{"formula": "Al3Co4Ti2", "sg": "P-3m1", "xc": "vdW-DF-cx+SOC", "net spin moment [μB/atom]": 0.2}